{"formula": "WMoS3Se", "sg": "C2/m", "case": "sheet, 3-layer", "xc": "r2SCAN+D3(BJ)", "calculated energy band gap [eV]": 1.09}
{"formula": "ordered Bi2S0.5Te2.5", "sg": "Cm", "xc": "rev-vdW-DF2", "calculated energy band gap [eV]": 0.31}
{"formula": "Zr4GaSnC2(11-20) surface", "sg": "P-6m2", "case": "5.0 Å thick layer", "xc": "DFT-PBEsol", "calculated energy band gap [eV]": 0.00}
{"formula": "ScNbB3(001) surface", "sg": "Cmcm", "case": "10.9 Å thick layer", "xc": "DFT-HSE06", "calculated energy band gap [eV]": 0.00}
{"formula": "Ag4Cu(100) surface", "sg": "P4/nmm", "case": "7.1 Å thick layer", "xc": "DFT-HSE06", "calculated energy band gap [eV]": 0.00}
{"formula": "MgCd3Zn2Te3Se3", "sg": "Cm", "xc": "DFT-HSE06", "calculated energy band gap [eV]": 1.73}
{"formula": "BaAgP(11-20) surface", "sg": "P63/mmc", "case": "11.1 Å thick layer", "xc": "DFT-r2SCAN", "calculated energy band gap [eV]": 0.52}
{"formula": "Ge2HfTiO6(11-20) surface", "sg": "R3m", "case": "8.4 Å thick layer", "xc": "HISS", "calculated energy band gap [eV]": 2.57}
{"formula": "Rb2CdO2(001) surface", "sg": "Pbcn", "case": "9.4 Å thick layer", "xc": "HSEsol", "calculated energy band gap [eV]": 2.43}
{"formula": "HfZr3In4N8", "sg": "I4mm", "xc": "DFT-HSE06", "calculated energy band gap [eV]": 0.00}
{"formula": "Zr2N2Te", "sg": "P-3m1", "xc": "DFT-PBEsol", "calculated energy band gap [eV]": 0.00}
{"formula": "LuScMn4C4", "sg": "F222", "xc": "HSE12s", "calculated energy band gap [eV]": 0.00}
{"formula": "thortveitite-type cadmium pyrovanadate", "xc": "DFT-r2SCAN", "calculated energy band gap [eV]": 2.85}
{"formula": "Fe3Al4", "sg": "I4/mmm", "xc": "HISS", "calculated energy band gap [eV]": 0.00}
{"formula": "La4As2TeS", "sg": "Imma", "xc": "DFT-HSE06", "calculated energy band gap [eV]": 0.00}
{"formula": "MgHgZnTe3(010) surface", "sg": "Cm", "case": "4.5 Å thick layer", "xc": "HSEsol", "calculated energy band gap [eV]": 2.80}
{"formula": "CsAuF6", "sg": "R-3", "case": "(11-20) surface, 8.0 Å film", "xc": "DFT-HSE06", "calculated energy band gap [eV]": 4.78}
{"formula": "SrScAgSSe2(110) surface", "sg": "Cmcm", "case": "3.8 Å thick layer", "xc": "MS1", "calculated energy band gap [eV]": 1.33}
{"formula": "HfZrS2Te2", "sg": "Cm", "case": "sheet, 1 layer thick", "xc": "r2SCAN+D3(BJ)", "calculated energy band gap [eV]": 0.18}
{"formula": "InAl4P2As3", "sg": "Cm", "xc": "DFT-HSE06", "calculated energy band gap [eV]": 2.12}
{"formula": "Hf2PSe", "sg": "R3m", "case": "(11-20) surface, 7.2 Å film", "xc": "DFT-HSE06", "calculated energy band gap [eV]": 0.00}
{"formula": "RbAu2AsS4(100) surface", "sg": "I222", "case": "9.3 Å thick layer", "xc": "DFT-HSE06", "calculated energy band gap [eV]": 2.19}
{"formula": "ScHf3Pt2", "case": "(110) film, film thickness ~8 Å, plane indexed on the ordered lattice, Li replacing the outermost Sc atoms", "xc": "DFT-HSE06", "calculated energy band gap [eV]": 0.00}
{"formula": "Fe5AlSi4(110) surface", "sg": "P4/mmm", "case": "7.8 Å thick layer", "xc": "DFT-HSE06", "calculated energy band gap [eV]": 0.00}
{"formula": "Ti2VIr3", "sg": "P4/mmm", "xc": "BEEF-vdW", "calculated energy band gap [eV]": 0.00}
{"formula": "GeSc2Te4(100) surface", "sg": "I-4m2", "case": "14.6 Å thick layer", "xc": "DFT-HSE06", "calculated energy band gap [eV]": 1.05}
{"formula": "Au2In6Sn", "sg": "P-3m1", "case": "(10-10) surface, 12.1 Å film", "xc": "DFT-HSE06", "calculated energy band gap [eV]": 0.00}
{"formula": "Au3In2Sb(010) surface", "sg": "Cmcm", "case": "3.7 Å thick layer", "xc": "HSEsol", "calculated energy band gap [eV]": 0.00}
{"formula": "Zr4NiS8", "sg": "C2/m", "xc": "DFT-r2SCAN", "calculated energy band gap [eV]": 0.00}
{"formula": "Li2SeI6", "sg": "R-3", "xc": "HSE06+D3", "calculated energy band gap [eV]": 2.50}
{"formula": "strontium arsenide(100) surface", "sg": "Immm", "case": "9.1 Å thick layer", "xc": "mTASK", "calculated energy band gap [eV]": 1.16}
{"formula": "Na2SrO2(11-20) surface", "sg": "P-3m1", "case": "9.4 Å thick layer", "xc": "DFT-HSE06", "calculated energy band gap [eV]": 2.95}